Calculated properties

MoF6* dissociation to MoF5* + F* over F-precovered (14.5 nm⁻²), Si-terminated tetragonal MoSi2(112), cell cross-section 1.24 nm^2 by RPBE//rev-vdW-DF2 (remark: the layer has a lower arrangement that the search missed; the surface itself rearranges; counts from the reactant's rearranged layer; the top may be too high, as its layer is in a higher form than the reactant's; may include a further rebuilding of the surface; no saddle was found on the path; it binds differently on the clean surface; the clean surface's value is doubtful) -> ΔE_max of the proposed path (covered − clean surface, gas-phase reference) 2.18 eV
reaction Nb(CH3)3Cl2* → Nb(CH3)3Cl* + Cl* on Si-terminated NbSi2(10-12) precovered with 6.5 CH3 per nm², cell cross-section 1.53 nm^2 by r2SCAN+rVV10//rev-vdW-DF2 (remark: the same calculation in rev-vdW-DF2 missed its lab check on clean surfaces' barriers; the barrier may be far too high, as the path may not begin at the reactant's lowest pose; the surface itself rearranges; the layer rearranges into a higher form than its reference, and a lower one may exist; may include a further rebuilding of the surface; no saddle was found on the path; it binds differently on the clean surface) -> ΔE_max of the proposed path (covered − clean surface, gas-phase reference) 2.76 eV
the reaction Ni(iPr-dad)2* → Ni(iPr-dad)* + iPr-dad* on Al/Ni-terminated NiAl(110) precovered with 12.2 Al per nm², 1.64 nm² cell, iPr-dad: 1,4-diisopropyl-1,4-diazabutadiene by rev-vdW-DF2 (remark: this method missed its lab check on clean surfaces' barriers; the barrier may be too high, as the path starts above the reactants' lowest state; no saddle was found on the path; it binds differently on the clean surface; the clean surface's value is doubtful) -> ΔE_max of the proposed path (covered − clean surface, gas-phase reference) 0.99 eV
reaction Al(C2H5)3* → Al(C2H5)2* + C2H5* on Al-terminated θ-CuAl2(001) precovered with 1.1 iPr-amd per nm², 1.83 nm² cell, iPr-amd: N,N'-diisopropylacetamidinate by r2SCAN+rVV10//rev-vdW-DF2 (remark: the same calculation in rev-vdW-DF2 missed its lab check on clean surfaces' barriers; no saddle was found on the path; the clean surface's cell may differ in width) -> ΔE_max of the proposed path (covered − clean surface, gas-phase reference) 0.21 eV
N2O* decomposition to N2* + O* over Rh(111) in the presence of coadsorbed ethylcyclopentadienyl (EtCp) at 1.9 nm⁻², cell cross-section 1.57 nm^2 by rev-vdW-DF2 (remark: this method missed its lab check on clean surfaces' barriers; no saddle was found on the path; the clean surface's cell may differ in width) -> ΔE_max of the proposed path (covered − clean surface, gas-phase reference) -0.45 eV